Simulation summary

Within PBEsol, TaWNb2Si4As4 (space group #107) is found to have a lowest zone-centre optic mode frequency (negative when imaginary) of 113.2 cm-1.
Within r²SCAN, ScCo3B2 (space group #191) is found to have a lowest zone-centre optic mode frequency (negative when imaginary) of 164.3 cm-1.
Cs6OSe2 (space group P-3m1) was studied in MACE-MPA-0 (machine-learned potential), where its lowest zone-centre optic mode frequency (negative when imaginary) equals -32.51 cm-1.
Within PBEsol, LaYNi4Si4 (space group Cmmm) is found to have a lowest zone-centre optic mode frequency (negative when imaginary) of 114.1 cm-1.
Nb2Fe3Mo (space group #166) was studied in HSE06, where its lowest zone-centre optic mode frequency (negative when imaginary) equals 73.15 cm-1.
HfSi5N8 (space group I-4) was studied in PET-OMAD-S (machine-learned potential), where its lowest zone-centre optic mode frequency (negative when imaginary) equals 80.32 cm-1.
Within r2SCAN+D3(BJ), C34H42N6NiS4 (space group #2) is found to have a lowest zone-centre optic mode frequency (negative when imaginary) of 29.74 cm-1.
MgAl2SiO6 (space group #146) was studied in SevenNet-l3i5 (machine-learned potential), where its lowest zone-centre optic mode frequency (negative when imaginary) equals 267.3 cm-1.
Within HSE06, ScTiHfN (space group P-3m1) is found to have a lowest zone-centre optic mode frequency (negative when imaginary) of 33.13 cm-1.
CrPd3As2 (space group #72) was studied in PBEsol, where its lowest zone-centre optic mode frequency (negative when imaginary) equals 49.17 cm-1.
NbCo2Al3 (space group #123) was studied in PBEsol, where its lowest zone-centre optic mode frequency (negative when imaginary) equals 137.6 cm-1.
Within PBEsol, MnFeCo3Ni3 (space group #12) is found to have a lowest zone-centre optic mode frequency (negative when imaginary) of 133.3 cm-1.
YbPd2Pt (space group #123) was studied in PBEsol, where its lowest zone-centre optic mode frequency (negative when imaginary) equals 104.4 cm-1.
La2Te2HF (space group P-6m2) was studied in PET-MAD-S 1.6+D3(BJ) (machine-learned potential), where its lowest zone-centre optic mode frequency (negative when imaginary) equals 83.42 cm-1.
HgCdS2 (space group #160) was studied in PBEsol, where its lowest zone-centre optic mode frequency (negative when imaginary) equals 30.31 cm-1.
Within SevenNet-0 (machine-learned potential), ScRuNiGe2 (space group #119) is found to have a lowest zone-centre optic mode frequency (negative when imaginary) of 59.97 cm-1.